When Sn-substituted ZrSi₂(021) (Si-terminated, one Si → Sn, site depth 0.4 Å) (cell axes ordered c < a < b) is calculated with rev-vdW-DF2, the height of the tin atom over the uppermost atoms of the pristine surface is 0.08 Å, the off-centre displacement of the tin atom is 0.49 Å, the minimum Sn–Si interatomic distance is 2.83 Å, the minimum Sn–Zr interatomic distance is 2.98 Å, the Sn Bader charge is -0.20 e and the Δr_max (host atoms) is 0.07 Å.